{"compound": "monoclinic hafnium oxide", "space_group": "P2_1/c, #14", "system": "arsenic-on-oxygen substitution (AsO), on the O site with 3 Hf neighbours at a mean 2.08 Å, net spin 1 μB at charge +2 and 0 μB at charge +1, in a metastable form at charge +1", "method": "HISS", "remark": "it has rearranged away from the named sites; one charge is never the lowest (negative U); such values missed their lab check", "classical (Franck-Condon) emission energy for radiative electron capture at charge +2 [eV]": 2.30, "vertical photoionization energy for electron emission from charge state +1 [eV]": 4.27}